{"formula": "strontium hexafluorotitanate", "sg": "Fm3̄m, cubic", "xc": "DFT-r2SCAN", "theoretical minimum direct band gap [eV]": 5.49}
{"formula": "Cs₇Fe₄Te₈", "sg": "Cc, monoclinic", "xc": "DFT-r2SCAN", "Curie-Weiss temperature θCW [K]": 269}
{"formula": "Sc₈Ag₂Zn", "sg": "C2/m, monoclinic", "xc": "DFT-r2SCAN", "formation energy from the elements [eV per atom]": -0.16}
{"formula": "Na₂ScInS₄", "sg": "P2/m, monoclinic", "xc": "DFT-r2SCAN", "average electron effective mass [mₑ]": 0.48}